Simulation summary

Within DFT-PBEsol, AgCdAl₈ (space group P3m1) is found to have a volume per atom of 16.7 Å^3/atom.